Simulation summary

Compound; System; Functional; Remark; Energy of the defect at the boundary minus that of the same defect in bulk WSi2 [eV]
diffusion of the interstitial B along the coincidence interface of tetragonal WSi2(110) with Ti-terminated TiN(111); near-coincidence 4:9 cell, rotated through 0.2°, TiN layer under 1.2% and 0.4% in-plane strain; r2SCAN; "this method missed its lab check; an idealized interface"; -2.19